Computed values

According to HSE06, Sb on Si's site next to interstitial C in diamond cubic Si (Fd-3m) (charge 0, spin 1/2, about Cs symmetry, nucleus: Si with 4 Si at 2.33 to 2.36 Å, 3.71 Å from the atom with the most spin, mean of 2 alike) (remark: the isotropic part lacks core polarization) has a smallest-magnitude principal value of the ²⁹Si hyperfine tensor of -19.8 MHz, a ²⁹Si A-tensor principal component of second-largest magnitude of -20.7 MHz and a ²⁹Si HF tensor principal value A_ii (largest in magnitude) of -29.3 MHz.